PBEsol on HSE06 geometries run on 4H-silicon carbide (P63mc), Ag(Si) defect, 4H polytype, charge -2, spin 1/2, on the hexagonal site of Si, about C1 symmetry, nucleus: Ag with 4 C at 2.14 to 2.16 Å, part of the defect, 2.15 Å from the atom with the most spin (remark: transition-metal guests' couplings missed their lab check; the orbital term is left out, and may be large) finished: anisotropic ¹⁰⁷Ag hyperfine constant b (A_∥ = a + 2b) = -18.2 MHz
DD-PBE0 on HSE06 geometries run on wurtzite zinc oxide (P63mc), Ag(Zn)-Na(Zn) complex, charge 0, spin 1, about Cs symmetry, nucleus: Ag with 4 O at 2.06 to 2.13 Å, part of the defect and with the most spin (remark: transition-metal guests' couplings missed their lab check; the orbital term is left out, and may be large) finished: anisotropic ¹⁰⁷Ag hyperfine constant b (A_∥ = a + 2b) = 5.94 MHz
HSE06 run on antiferrodistortive STO, Ag(Ti) defect, charge 0, spin 1/2, about C1 symmetry, nucleus: Ag with 6 O at 1.97 to 2.11 Å, part of the defect and with the most spin (remark: transition-metal guests' couplings missed their lab check; this charge is never the stable one; some of the distortion may be the host's own; the orbital term is left out, and may be large) finished: anisotropic ¹⁰⁷Ag hyperfine constant b (A_∥ = a + 2b) = -26.3 MHz